Calculated properties

a study of an altermagnet's splitting in HSE06 (with r²SCAN's k-mesh correction) gives tetragonal Co2La2O3Se2 (space group I4/mmm, #139) a mean altermagnetic splitting in HSE06 of 0.161 eV.

a study of an altermagnet's splitting in HSE06 (with r²SCAN+U's k-mesh correction) predicts that NaMnCl3 (space group P6322) (remark: from a coarse k-mesh) has a mean altermagnetic splitting in HSE06 of 0.036 eV.

a study of an altermagnet's splitting in HSE06 (with r²SCAN+U's k-mesh correction) predicts that monoclinic VFeCoO5 (space group C2/c, #15) (remark: from a coarse k-mesh) has a mean altermagnetic splitting in HSE06 of 0.102 eV.

a test of r²SCAN's magnetic order (no splitting calculated) predicts that orthorhombic CrLaN2 (space group Fdd2, #43) has a mean altermagnetic splitting in HSE06 of 0.000 eV.

a study of an altermagnet's splitting in HSE06 (with r²SCAN+U's k-mesh correction) gives tetragonal FeMnF4 (space group I4_1md, #109) a mean altermagnetic splitting in HSE06 of 0.020 eV.

a test of r²SCAN+U's magnetic order (no splitting calculated) gives orthorhombic CoNa2O3 (space group Cmc2_1, #36) a mean altermagnetic splitting in HSE06 of 0.000 eV.

a study of an altermagnet's splitting in HSE06 (with r²SCAN's k-mesh correction) gives Mn2SnSe3S (space group Amm2) a mean altermagnetic splitting in HSE06 of 0.081 eV.

a study of an altermagnet's splitting in HSE06 (with r²SCAN+rVV10's k-mesh correction) gives tetragonal WMnCsCl7 (space group P4_2/mmc, #131) a mean altermagnetic splitting in HSE06 of 0.039 eV.

a test of r²SCAN+U's magnetic order (no splitting calculated) predicts that tetragonal FeNF3 (space group P4/mmm, #123) has a mean altermagnetic splitting in HSE06 of 0.000 eV.

a study of an altermagnet's splitting in HSE06 (with r²SCAN+U's k-mesh correction) gives CdMnCl4 (space group Fdd2) a mean altermagnetic splitting in HSE06 of 0.052 eV.

a study of an altermagnet's splitting in HSE06 (with r²SCAN's k-mesh correction) predicts that tetragonal Cr2ScK4F12 (space group I4_1md, #109) (remark: from a coarse k-mesh) has a mean altermagnetic splitting in HSE06 of 0.111 eV.

a study of an altermagnet's splitting in HSE06 (with r²SCAN+U+rVV10's k-mesh correction) gives monoclinic CrKBr3 (space group Cc, #9) a mean altermagnetic splitting in HSE06 of 0.065 eV.

a test of r²SCAN+U+rVV10's magnetic order (no splitting calculated) predicts that orthorhombic Fe3CaO5 (space group Cmcm, #63) has a mean altermagnetic splitting in HSE06 of 0.000 eV.

a study of an altermagnet's splitting in HSE06 (with r²SCAN+rVV10's k-mesh correction) gives MgMn4Se5 (space group I-4) (remark: from a coarse k-mesh) a mean altermagnetic splitting in HSE06 of 0.062 eV.

a test of r²SCAN+U's magnetic order (no splitting calculated) gives NaLa2FeO6 (space group R-3) a mean altermagnetic splitting in HSE06 of 0.000 eV.

a study of an altermagnet's splitting in HSE06 (with r²SCAN+rVV10's k-mesh correction) predicts that tetragonal TcVI6 (space group P4_2/m, #84) has a mean altermagnetic splitting in HSE06 of 0.142 eV.